Computed values

Ag3Cu3Sn2 in Amm2, +1% (010) biaxial strain / GGA-PBE / average DOS within approximately ±0.2 eV of the Fermi level: 0.295 states/eV per atom / mean biaxial stress (tension positive): 0.882 GPa
B2 VRu in Pm-3m / r2SCAN meta-GGA / average DOS within approximately ±0.2 eV of the Fermi level: 1.528 states/eV per atom
Sn3SiGe2 in Imm2, -1% (001) biaxial strain / r2SCAN meta-GGA (remark: doubtful) / average DOS within approximately ±0.2 eV of the Fermi level: 0.051 states/eV per atom
PbSi3C2Ge2 in P3m1 / GFN1-xTB (tight binding) / average DOS within approximately ±0.2 eV of the Fermi level: 0.232 states/eV per atom
W6RhPt in P4/mmm, +2% (001) biaxial strain / GGA-PBE / average DOS within approximately ±0.2 eV of the Fermi level: 0.927 states/eV per atom
B2NP in P-3m1 / DFT-LDA / average DOS within approximately ±0.2 eV of the Fermi level: 0.288 states/eV per atom
Pb2Pd3Ge in R-3m / r2SCAN meta-GGA / average DOS within approximately ±0.2 eV of the Fermi level: 0.445 states/eV per atom
hexagonal tungsten monocarbide / GGA-PBEsol / average DOS within approximately ±0.2 eV of the Fermi level: 0.145 states/eV per atom
CoCuSn2 in P-3m1 / GGA-PBE / average DOS within approximately ±0.2 eV of the Fermi level: 0.623 states/eV per atom / Fermi velocity averaged over the Fermi surface: 5.543 10⁵ m/s
ordered Al0.5Ga0.5P in P4/mmm / GGA-PBE / average DOS within approximately ±0.2 eV of the Fermi level: 0.486 states/eV per atom / Fermi velocity averaged over the Fermi surface: 5.905 10⁵ m/s
InAlNAs in R3m, lattice parameters set to InGaNAs values / WC / average DOS within approximately ±0.2 eV of the Fermi level: 0.104 states/eV per atom
PtPdSi2 in Pmn2_1 / TPSS / average DOS within approximately ±0.2 eV of the Fermi level: 0.271 states/eV per atom
Hf2Zr2CN3 in R-3m / GGA-PBE / average DOS within approximately ±0.2 eV of the Fermi level: 0.301 states/eV per atom
TlGaBi2 in P4/mmm / optB86b-vdW / average DOS within approximately ±0.2 eV of the Fermi level: 0.448 states/eV per atom
Ag5Ge2 in R-3m, +1% (10-10) biaxial strain / SCAN / average DOS within approximately ±0.2 eV of the Fermi level: 0.312 states/eV per atom / elastic strain energy: 0.938 meV atom⁻¹ / mean biaxial stress (tension positive): 0.752 GPa
D022 vanadium trialuminide, +3.6% biaxial strain in (001), no Poisson relaxation / DFT-LDA / average DOS within approximately ±0.2 eV of the Fermi level: 0.277 states/eV per atom / Fermi velocity averaged over the Fermi surface: 1.886 10⁵ m/s / elastic strain energy: 36.31 meV atom⁻¹ / mean biaxial stress (tension positive): 10.58 GPa
Nb4ZrN5 in Immm, lattice parameters set to Hf4ZrN5 values / r2SCAN+rVV10 / average DOS within approximately ±0.2 eV of the Fermi level: 0.404 states/eV per atom
elemental gallium-II in I-43d, +1% (111) biaxial strain / LAK / average DOS within approximately ±0.2 eV of the Fermi level: 0.356 states/eV per atom
CaTiCd4Sb4 in P2/m, under uniaxial strain of +1.2% in the [010] direction / GGA-PBEsol / average DOS within approximately ±0.2 eV of the Fermi level: 0.443 states/eV per atom / electron spin polarization in an energy window around EF: 70.41 % / largest local spin magnetic moment μ_spin: 1.249 μB / elastic strain energy: 0.446 meV atom⁻¹ / tension-positive uniaxial stress: 0.538 GPa
CdInTeSe in P4/mmm / GGA-PBE / average DOS within approximately ±0.2 eV of the Fermi level: 0.221 states/eV per atom / Fermi velocity averaged over the Fermi surface: 11.42 10⁵ m/s
Ru5Co2MnNi2 in P4/mmm / GGA-PBEsol / average DOS within approximately ±0.2 eV of the Fermi level: 1.434 states/eV per atom / electron spin polarization in an energy window around EF: -32.75 % / largest local spin magnetic moment μ_spin: 2.505 μB
ZrVMo2Si4 in Pmm2 / GGA-PBEsol / average DOS within approximately ±0.2 eV of the Fermi level: 0.570 states/eV per atom
TiTaAl2 in P4/mmm / BLYP / average DOS within approximately ±0.2 eV of the Fermi level: 0.664 states/eV per atom
tantalum monoarsenide in P6_3mc / LAK / average DOS within approximately ±0.2 eV of the Fermi level: 1.171 states/eV per atom / Fermi velocity averaged over the Fermi surface: 3.734 10⁵ m/s
LaCu2Ge2 in I4/mmm / GGA-PBEsol / average DOS within approximately ±0.2 eV of the Fermi level: 0.280 states/eV per atom / direction-averaged Drude plasma frequency: 5.063 eV / intraband plasma frequency ωp (E ∥ ab): 4.925 eV / unscreened plasma frequency along c: 5.329 eV / direction-averaged ρλ: 14.90 10⁻¹⁶ Ω m² / in-plane ρ0 × λ (⊥ c): 16.41 10⁻¹⁶ Ω m²
platinum / GGA-PBE / average DOS within approximately ±0.2 eV of the Fermi level: 1.900 states/eV per atom / Fermi velocity averaged over the Fermi surface: 4.002 10⁵ m/s
TiNbN2 in P4/mmm, lattice parameters set to HfNbN2 values / GGA-PBEsol / average DOS within approximately ±0.2 eV of the Fermi level: 0.521 states/eV per atom / Fermi velocity averaged over the Fermi surface: 7.150 10⁵ m/s
ordered Hf0.5Ti0.5Ge in Pmn2_1, lattice parameters set to HfTiSi2 values / r2SCAN meta-GGA / average DOS within approximately ±0.2 eV of the Fermi level: 0.220 states/eV per atom
CuHf in Pm-3m / revPBE (remark: doubtful) / average DOS within approximately ±0.2 eV of the Fermi level: 1.032 states/eV per atom
Ca2CuFeO4 in P4/mmm, +1.2% (001) biaxial strain / GGA-PBEsol / average DOS within approximately ±0.2 eV of the Fermi level: 0.423 states/eV per atom / electron spin polarization in an energy window around EF: -60.66 % / largest local spin magnetic moment μ_spin: 2.812 μB / elastic strain energy: 2.988 meV atom⁻¹ / mean biaxial stress (tension positive): 3.883 GPa
MoRh3 in Pm-3m / r2SCAN meta-GGA / average DOS within approximately ±0.2 eV of the Fermi level: 0.894 states/eV per atom / Fermi velocity averaged over the Fermi surface: 3.974 10⁵ m/s / modulus of rigidity (Hill average): 160.1 GPa / Young's modulus E in the Hill approximation: 406.4 GPa / elastic stiffness constant C11: 459.3 GPa / elastic stiffness constant C12: 210.8 GPa
Bi4P3Cl3 in Cm / GGA-PBE / average DOS within approximately ±0.2 eV of the Fermi level: 0.257 states/eV per atom